{"compound": "CuRuGd", "space_group": "Imma, #74", "method": "r²SCAN", "unscreened Drude ħω_p [eV]": 4.16, "minimum unscreened plasma energy over polarizations [eV]": 3.38, "lowest bulk plasmon energy [eV]": 13.28, "localized surface plasmon resonance quality factor −ε1/ε2 at 633 nm": 0.05, "opaque-surface solar absorptance α_sol [%]": 39, "visible light transmittance of a 10 nm film [%]": 18}